Calculated properties

(101) CaIrTa surface [P4/nmm], film thickness 15.0 Å | optPBE-vdW | work function φ: 3.96 eV
AuV5 [Cmmm], substitutional silver on the gold site, sublattice concentration 1/4 | HISS | density of states within about 0.4 eV of the Fermi energy: 0.561 states/eV per atom
InO3Y [P6_3cm], substitutional nickel on the indium site, sublattice concentration 1/6 | PBEsol+SOC (remark: doubtful: the moment doesn't fit the electron count, so bands are partly filled on this k-mesh) | net spin magnetisation per cell: 1.126 μ_B | highest spin moment of any atom: 0.855 μ_B | maximum absolute m_orb over all atomic sites: 0.085 μ_B
(100) Cu5In surface [Cmmm], film thickness 7.6 Å | r²SCAN+SOC | work function φ: 4.44 eV
Ir3La2PtSn4 [P-4m2], neutral iridium vacancy defect (5-fold site), supercell of 30 atoms | PBEsol | density of states within about 0.4 eV of the Fermi energy: 0.658 states/eV per atom
Ba6BiGaSb [P-6] | PET-MAD-S 1.6 (machine-learned potential) | bulk modulus: 23 GPa
(100) AgPdSi2Sr surface [I-4m2], film thickness 8.7 Å | r²SCAN | work function φ: 3.74 eV
(110) MgPd2Zr surface [P4/mmm], film thickness 9.1 Å | HSE06 | density of states within about 0.2 eV of the Fermi energy: 0.485 states/eV per atom
(001) NbNi4 surface [Imma], film thickness 6.1 Å | PBEsol | work function φ: 4.88 eV
SnSi4C3Ge2 [Imm2] | r²SCAN+rVV10 | a-axis lattice constant: 3.116 angstrom | lattice parameter b: 3.226 angstrom | length of lattice vector c: 31.79 angstrom | volumetric mass density: 4.285 g cm⁻³ | average nearest-neighbour interatomic distance: 2.025 angstrom | average spacing between adjacent layers: 15.89 angstrom
AlAs2Ga3Sb2 [Amm2] | sX-LDA (remark: doubtful: it includes the strain energy of another functional's geometry) | mixing enthalpy with respect to Cmmm Al2SbAs and Cmmm Ga2SbAs: 2.850 meV/atom
BaRh2Si2 [P21/c] | WC | density of states within about 0.4 eV of the Fermi energy: 0.342 states/eV per atom
In2NP [P3m1], neutral H interstitial, 36-atom cell, from the pure elements | PBEsol (remark: doubtful) | formation energy: -0.36 eV
CdIn4MgO8 [C2/m], neutral indium vacancy defect (4-fold site), supercell of 28 atoms | vdW-DF-cx | net spin magnetisation per cell: 3.001 μ_B | highest spin moment of any atom: 0.588 μ_B
GeSSe7Sn3 [P3m1], substitutional bismuth on the selenium site (site 6 of 7), sublattice concentration 1/21 | rev-vdW-DF2 | calculated gap between the highest occupied and lowest unoccupied levels: 0.000 eV
In3BiSe [P21/m] | HSE06 (remark: doubtful: it includes the strain energy of another functional's geometry) | enthalpy of formation: -0.18 eV atom⁻¹
AuN3Ti4 [P6_3/mmc], substitutional boron on the nitrogen site (site 2 of 2), B doping level: 16.7% | LDA | density of states within about 0.4 eV of the Fermi energy: 0.504 states/eV per atom
Al2N7Sc2Y3 [R-3m], substitutional zirconium on the yttrium site (site 2 of 2), sublattice concentration 1/9 | r²SCAN+SOC | calculated width of the largest electronic gap close to EF: 0.411 eV | calculated gap between the highest occupied and lowest unoccupied levels: 0.000 eV
BiN2SnTi4 [P-6m2], substitutional arsenic on the bismuth site, sublattice concentration 1/4 | r²SCAN | a-axis lattice constant: 3.215 angstrom | length of lattice vector c: 13.07 angstrom | ⟨d⟩ from the doped site to its 12 NNs: 3.036 angstrom | relative change in volume per atom: -2.413 %
α-CuInSe2, substitutional arsenic on the indium site, As doping level: 10% | M06-SX | calculated width of the largest electronic gap close to EF: 1.073 eV | calculated gap between the highest occupied and lowest unoccupied levels: 1.073 eV; vs measured: undoped CuInSe2 (chalcopyrite, I-42d): band gap 1.04 eV (300 K)
(001) FeLiO6Si2 pyroxene surface [C2/c], film thickness 9.9 Å | PBEsol (remark: not the ground state) | surface energy σ: 1.17 J/m2
Al8Ca3Y [P3m1], neutral calcium vacancy defect (next to 12 Al, 3 Ca and 1 Y), supercell of 36 atoms | r²SCAN | density of states within about 0.4 eV of the Fermi energy: 0.482 states/eV per atom
AgSc6Zr2, film, in (10-10) orientation,, roughly 15 angstroms thick, using the ordered phase's crystallographic axes | PBEsol | a-axis lattice constant: 3.267 angstrom | lattice parameter b: 8.408 angstrom | average nearest-neighbour interatomic distance: 2.927 angstrom | vertical distance between the top and bottom atoms: 12.74 angstrom
ClHLu [R-3m], isolated sheet, number of layers: 2 | vdW-DF-cx | work function φ: 3.21 eV
CoNi4 [I4/m] | r²SCAN | enthalpy of formation: 0.00 eV atom⁻¹
(100) FePt4 surface [I4/m], film thickness 12.2 Å | HSE06 | density of states within about 0.2 eV of the Fermi energy: 0.559 states/eV per atom | spin polarisation near the Fermi level: -47.20 % | highest spin moment of any atom: 3.794 μ_B
(001) Au3GaInSb surface [P2_1/m], film thickness 8.1 Å | r²SCAN+D3(BJ) | density of states within about 0.2 eV of the Fermi energy: 0.325 states/eV per atom
(11-20) Be2Hf surface [P6/mmm], film thickness 7.5 Å | r²SCAN | work function φ: 4.37 eV
(010) CaO6Sr5 surface [C2/m], film thickness 10.8 Å | r²SCAN | conduction band minimum below the vacuum level: 0.93 eV
Au2La3Rh7 [C2/m], neutral gold vacancy defect, supercell of 36 atoms | HISS | density of states within about 0.4 eV of the Fermi energy: 0.470 states/eV per atom
(001) BeGeTe4Tl2 surface [I-42m], film thickness 9.8 Å | r²SCAN+SOC (remark: doubtful: it includes the strain energy of another functional's geometry) | surface energy σ: 0.52 J/m2
Pt3ZnPbSb [Amm2] | r²SCAN+rVV10+SOC | volume per atom: 19.4 Å³ per atom